Calculated properties

An ordered monolayer of the amine C10H6F17N (R-NH2 → RNH2*, R = 1H,1H,2H,2H-perfluorodecyl) on pristine Co(0001) was studied in r²SCAN+rVV10 on rev-vdW-DF2 geometries (remark: this kind of calculation missed its lab check), where its packing density with the lowest energy per molecule (out of 2.72, 3.17 and 3.81) equals 3.17 molecules/nm².
interstitial carbon near the interfaces of SiO2 with the two polar faces of 4H-SiC (model 3) (interface 2 of a-SiO2 with the carbon face, (000-1), of 4H-SiC, depth 0.6 Å in the SiO2, 1 C + 1 O bonds in the +2 charge state, 1 C + 1 H + 1 O + 1 Si bonds in the -2 charge state) was studied in HSE06 (remark: one site in one model), where its net spin moment (charge state +2) equals 0.00 μB, its length of the C atom's shortest bond, to O (charge state +2) equals 1.135 Å and its intrinsic atomic orbital (IAO) charge of the C atom (charge state +2) equals 0.53 e.
Within B3LYP-D4/C-PCM, the first intermediate in the aqueous cleavage of the Ga-P bond of Ga(OH)2(H2O)-PH2 (a cluster model of GaP) by H3PO4 (1 further explicit water, etchant at 1 mol/L, a path on which the metal first binds the new group; at this point: with the bond whole and a new group other than water on the metal) is found to have a Ga-P distance (bond to the leaving group) of 2.315 Å.
An O atom (bonded to H and C; donating an H bond to O) of intact adsorbed EtCOOH on hydroxylated monoclinic ZrO2(-111) surface (4.5 bridging OH/nm²) (surface coverage 0.75 nm⁻²) was studied in r²SCAN ΔSCF on r²SCAN+rVV10 geometries (remark: not checked against measurements; at best metastable, as a reacted form is lower; a bond of the surface opens), where its core-level O 1s binding-energy shift (relative to O bonded to H and C in gaseous EtCOOH) equals -2.52 eV, its initial-state part of the O 1s shift (relative to O bonded to H and C in gaseous EtCOOH) equals -0.70 eV and its final-state (screening) part of the O 1s shift (relative to O bonded to H and C in gaseous EtCOOH) equals -1.82 eV.
Within LAK on r²SCAN geometries, an H on metal at an O vacancy holding one H (charge +1) in amorphous oxide with a metal composition of In:Ga:Zn = 1:3:2 (remark: such values missed their lab check, which had only other elements; a learned potential made the glass; some sites include a lasting rearrangement of the glass) is found to have a size of the quadrupole coupling C_Q of ²H (mean over 24 sites) of 0.065 MHz, a size of the quadrupole coupling C_Q of ²H (lowest of 24 sites) of 0.033 MHz, a size of the quadrupole coupling C_Q of ²H (highest of 24 sites) of 0.093 MHz, a scatter (1σ) of the size of the quadrupole coupling C_Q of ²H (over 24 sites) of 0.016 MHz, a size of the quadrupole coupling C_Q of ²H (mean over the 6 sites where it's bonded to 2 Ga) of 0.073 MHz and a size of the quadrupole coupling C_Q of ²H (mean over the 6 sites where it's bonded to 1 Ga and 1 Zn) of 0.079 MHz.
Within optB88-vdW on rev-vdW-DF2 geometries, an ordered monolayer of the thiol C10H5F17S (R-SH → RS* + ½ H2, R = 1H,1H,2H,2H-perfluorodecyl) on pristine Pd(111) (molecular coverage 2.54 nm⁻², 1 per periodic cell) (remark: this kind of calculation missed its lab check; r2SCAN+rVV10's magnetism here may be an artefact; such changes were mostly too negative; noisy by about 0.05 eV) is found to have a change in work function on coating of -0.28 eV.
Within PBEsol on HSE06 geometries, F on O's site next to P on Si's site in ZrSiO4 (I41/amd) (charge -1, spin 1/2, about C1 symmetry, nucleus: Si with 4 O at 1.60 to 1.63 Å, 3.65 Å from the atom with the most spin) (remark: this charge is never the stable one; the isotropic part lacks core polarization) is found to have an isotropic ²⁹Si hyperfine coupling a of -9.96 MHz and an axial ²⁹Si hyperfine coupling b (A∥ = a + 2b) of -0.48 MHz.
Within r²SCAN + T-matrix and Boltzmann transport, In-site Cd (CdIn) in zinc-blende indium monoarsenide (#216) (charge -1, defect conc. 1E20 cm-3, w/o free-carrier scattering) (remark: this method missed its lab check on dopants that give free carriers; the defect's scattering is probably a little low; the host's gap nearly or wholly closes in this functional) is found to have a lattice thermal conductivity at 300 K (with only the defect's force-constant change) of 19.6 W/(m K).
gaseous Al(O)H (name: hydridooxoaluminium) was studied in binary-encounter-Bethe (BEB) theory on G0W0 levels//ωB97X-D3(BJ) (remark: not checked against measurements), where its electron energy at the peak of the ionization cross section equals 68 eV.
Within LC-ωPBE-D3(BJ)/SMD//B3LYP-D4, H2F3⁻-induced Si–N scission of Si(OSiH3)(NH2)2-NHSiH3 (SiON cluster model) in water (associative attack at 1 molar etchant, with 3 more water molecules included explicitly) (remark: this method missed its lab check; in ωB97M-V/SMD it lies below a neighboring minimum, so is no barrier from that side) is found to have a Gibbs energy of the fourth transition state relative to the separated reactants (H transfer, 25 °C) of -48.0 kJ/mol.
Within r2SCAN, an O atom (bonded to 2 Ga and 1 Zn; 2.71 Å from the defect) at an O vacancy holding one H (charge -1; as H on metal; the missing O was bonded to 2 Ga and 1 Zn; nearest metals Ga at 1.2 Å, Ga at 1.7 Å, Zn at 2.7 Å, Ga at 3.5 Å and Zn at 3.6 Å) in amorphous Ga-Zn oxide (Ga:Zn = 1:1) (remark: not checked against measurements; a learned potential made the glass; metals trap two of the electrons; without the cell's charged background, about 0.2 eV higher per unit of positive charge; with the core hole its sign may differ) is found to have an initial-state O 1s binding-energy shift (relative to its element's mean in the defect-free film) of -0.16 eV and an initial-state O 1s binding-energy shift (relative to the same atom without the defect) of -0.26 eV.
Within PBEsol ΔSCF on r²SCAN+rVV10 geometries, a surface W atom (bonded to 10 W, and to C of the adsorbate; level with the adsorbate-free surface's top heavy atom; one of 2 alike) beside the adsorbed product of the step Me* → CH2* + H* (earlier: Me is adsorbed alone) on bare W(110) (coverage 0.88 per nm²) (remark: its lab check passed, but had no case like this; the product may have lower forms) is found to have a core-level W 4f7/2 binding energy (from the Fermi level, calibrated to one measured line) of 31.25 eV and a core-level W 4f7/2 binding-energy shift (relative to the substrate's own line) of -0.14 eV.
Within r2SCAN, Sb-site Te adjacent to Ga-site Zn (TeSb–ZnGa) in zinc-blende gallium(III) antimonide (#216) (most stable geometry for each charge state) (remark: not checked against measurements) is found to have a relaxation volume (charge 0) of 1.2 Å³, a slope of the formation energy with tensile biaxial strain in the (001) plane (charge 0) of -4 meV/%, a slope of the formation energy with tensile strain under uniaxial stress along [110] (charge 0, minimum over orientations) of -3 meV/% and a slope of the formation energy with tensile strain under uniaxial stress along [110] (charge 0, maximum over orientations) of -1 meV/%.
Within HISS, Co on Sn's site in rutile SnO2 (P42/mnm) (net spin 3 μB at charge 0 and 4 μB at charge -1, in a metastable form at charge 0) (remark: this method missed its lab check) is found to have a transition level above valence band (0/-1) of 0.95 eV and a transition level below conduction band (0/-1) of 3.10 eV.
the nitrogen dangling bond backed by two silicon atoms in the vicinity of the interface between a nitrided SiO2 film and (110)-oriented silicon (0.3 Å into the amorphous SiO2 from interface 2, total charge 0, reaction: N-H + H′2 → N-H′ + HH′) was studied in r²SCAN + transition-state theory with a kT/h prefactor (remark: one path at one site in one model; the same calculation in HSE06 missed its lab check), where its log10 of the zero-point-corrected forward rate per second (at 125 °C) equals -27.2, its log10 of the zero-point-corrected forward rate per second (at 400 °C) equals -10.6, its log10 of the zero-point-corrected reverse rate per second (at 125 °C) equals -27.2 and its log10 of the zero-point-corrected reverse rate per second (at 400 °C) equals -10.6.
the gas-phase dissociative ionization e⁻ + La(NEtMe)2(OH) → La(NEtMe)2 + OH⁺ + 2 e⁻ was studied in ωB97M-V//ωB97X-D3(BJ) (remark: not checked against measurements), where its thermochemical threshold energy at 0 K equals 18.32 eV.
Within r2SCAN, an In atom (bonded to 6 O; 2.63 Å from the defect) at interstitial H (charge -1; as a hydroxyl; nearest metals Ga at 2.3 Å, Zn at 2.5 Å, In at 2.6 Å, In at 2.8 Å and Zn at 2.8 Å) in amorphous In-Ga-Zn oxide (In:Ga:Zn = 3:1:2) (remark: such values missed their lab check, which had only other elements; a learned potential made the glass; it may ionize in a larger cell; metals trap two of the electrons, and in HSE06 such forms are almost never as stable as charge +1) is found to have a quadrupole coupling C_Q of ¹¹⁵In of -146 MHz and a field-gradient asymmetry η of 0.69.
An O atom (bonded to 1 In and 2 Ga; 3.68 Å from the defect) at interstitial H (charge +1; as a hydroxyl; nearest metals Zn at 2.5 Å, Ga at 2.7 Å, In at 2.8 Å, Zn at 3.0 Å and Zn at 3.1 Å) in amorphous oxide with a metal composition of In:Ga:Zn = 1:3:6 was studied in LAK on r²SCAN geometries (remark: such values missed their lab check; a learned potential made the glass), where its quadrupole coupling C_Q of ¹⁷O equals 5.45 MHz.
Ir diffusion by exchange with a vacancy in TaC (tantalum(IV) carbide) (#225) (replacing carbon, with a carbon-site vacancy as its partner) was studied in RPBE on r²SCAN geometries (remark: the same calculation in r2SCAN missed its lab check), where its activation energy of diffusion at a fixed vacancy concentration equals 2.66 eV.
Within r²SCAN ΔSCF on r²SCAN+rVV10 geometries, a C atom (bonded to 3 H and C) of intact adsorbed HNEtMe on pristine Mo(110) (surface coverage 0.89 nm⁻²) (remark: its lab check passed, but had no case like this) is found to have a core-level C 1s binding energy (from the Fermi level, calibrated to one measured line) of 285.02 eV.
Within r2SCAN, an O atom (bonded to 1 In and 3 Zn at 1.93 to 2.15 Å) in amorphous indium-zinc oxide (1:5 In:Zn) (undefected host, quenched structure no. 3) (remark: such values missed their lab check; a learned potential made the glass) is found to have a quadrupole coupling C_Q of ¹⁷O of 1.52 MHz and a field-gradient asymmetry η of 0.41.
Within HSE06, W on Mg's site in MgZn3Se4 (P-43m) (an ordered alloy) is found to have a distance from the W atom to its nearest neighbour, Se (charge +2) of 2.43 Å, a displacement of the W atom from the lattice site (charge +2) of 0.02 Å, a distance from the W atom to its nearest neighbour, Se (charge +1) of 2.49 Å, a displacement of the W atom from the lattice site (charge +1) of 0.15 Å, a distance from the W atom to its nearest neighbour, Se (charge 0) of 2.55 Å and a displacement of the W atom from the lattice site (charge 0) of 0.01 Å.
2H-stacked MoSe2 (P63/mmc) in which vanadium substitutes for 4.17% of the molybdenum atoms (impurity density 6.7×10²⁰ cm⁻³) (layered crystal in bulk form, neutral dopant superlattice, r2SCAN+rVV10 cell parameters of the undoped host, SOC excluded) was studied in LAK on r²SCAN+rVV10 geometries (remark: the same calculation in HSE06 missed its lab check), where its optical effective mass along c (undoped host with as many holes in rigid bands) equals 1.26 m_e and its optical effective mass perpendicular to c (undoped host with as many holes in rigid bands) equals 0.896 m_e.
The band of the Al-O stretch of O bonded to Al and two Zn (one mode per cell) at the reacting site after the step AlMe2* → AlMe* + Me* (earlier: AlMe3 monomer dissociates at its bond to Me) on a-InGaZnO4, bare surface (computational cell 1.2 nm² in area) was studied in rev-vdW-DF2 (remark: one small patch, and a learned potential made the glass; the product may have lower forms), where its mean length of the stretching bonds equals 1.738 Å.
Within harmonic transition-state theory on r²SCAN+rVV10//rev-vdW-DF2, the reaction Co(EtCp)* → Co* + (EtCp)* on Co/Si-terminated CoSi2(110) (remark: the same calculation in rev-vdW-DF2 missed its lab check on barriers) is found to have a log10 of the forward rate constant in s⁻¹ (200 °C) of 8.4, a log10 of the forward rate constant in s⁻¹ (300 °C) of 9.2, a log10 of the forward rate constant in s⁻¹ (400 °C) of 9.8 and a log10 of the backward rate constant in s⁻¹ (300 °C, per site at unit coverages) of 6.0.
SiH3(NiPr2)/β-Si3N4(0001) (clean surface) (coverage 0.67 per nm², reacted: split into SiC6H14N (on N and Si), H (on Si) and 2 × H (on N), 1 Si-H and 2 C-H bonds opened) was studied in r²SCAN+rVV10 (remark: not checked against measurements; the surface is metastable, as it has a lower form; other products may be lower), where its reactive adsorption energy from the gas (negative if exothermic) equals -7.48 eV.
A C atom (in a molecule with no bond to the surface; bonded to 3 H and N; one of 6 alike) of intact adsorbed SiH(NMe2)3 on TMS-functionalized α-cristobalite SiO2(101) with 2.4 O-TMS and 2.4 OH per nm² (surface coverage 0.61 nm⁻²) was studied in r²SCAN ΔSCF on r²SCAN+rVV10 geometries (remark: not checked against measurements; one of several forms of this termination), where its core-level C 1s binding-energy shift (relative to C bonded to 3 H and N in gaseous SiH(NMe2)3) equals -0.80 eV, its initial-state part of the C 1s shift (relative to C bonded to 3 H and N in gaseous SiH(NMe2)3) equals 0.21 eV and its final-state (screening) part of the C 1s shift (relative to C bonded to 3 H and N in gaseous SiH(NMe2)3) equals -1.01 eV.
Within r2SCAN, the recoil ejection of H from the surface of Si(111) with one chemisorbed hydrogen atom on every atop site (outermost H atom held by 1 H-Si bond to the surface, recoil direction 50° from the outward normal with random open azimuth, 1.15 nm² cell, 0 K) is found to have a length of its H-Si bond to the surface (before the kick) of 1.50 Å and a Bader charge of the kicked H (before the kick) of -0.61 e.
A Ga atom (bonded to 5 O; 3.82 Å from the defect) at an O vacancy holding one H (charge +1; as H on metal; the missing O was bonded to 3 Ga; nearest metals Ga at 1.7 Å, Ga at 2.1 Å, Ga at 2.2 Å, Ga at 3.4 Å and Ga at 3.6 Å) in amorphous indium-gallium oxide (1:5 In:Ga) was studied in LAK on r²SCAN geometries (remark: such values missed their lab check; a learned potential made the glass; the structure isn't a minimum in HSE06), where its quadrupole coupling C_Q of ⁷¹Ga equals -20.3 MHz.
Si-site As adjacent to H at an interstitial site (As_Si–H_i) in 4H-carborundum (at a hexagonal (h) Si lattice site, total spin moment 0 μB in the +2 charge state and 1 μB in the +1 charge state, a metastable rather than ground state in the +1 charge state) was studied in DD-r²SCAN (remark: one charge is never the lowest (negative U); the pair isn't bound at some charges), where its transition level above valence band (+2/+1) equals 2.13 eV and its transition level below conduction band (+2/+1) equals 1.37 eV.
Within r²SCAN on HSE06 geometries, Ti-site Ir (IrTi) in tetragonal strontium titanium oxide (#140) (charge +2, spin 3/2, about C1 symmetry, nucleus: Ir with 6 O at 1.89 to 1.92 Å, part of the defect and with the most spin) (remark: some of the distortion may be the host's own) is found to have a net spin on the atom (in its Voronoi cell) of 1.489 electrons.
Within r2SCAN, an O atom (bonded to 2 Ga and 1 Zn at 1.85 to 1.90 Å) in amorphous oxide with a metal composition of In:Ga:Zn = 1:1:2 (undefected host, quenched structure no. 7) (remark: such values missed their lab check; a learned potential made the glass) is found to have a quadrupole coupling C_Q of ¹⁷O of 5.37 MHz and a field-gradient asymmetry η of 0.85.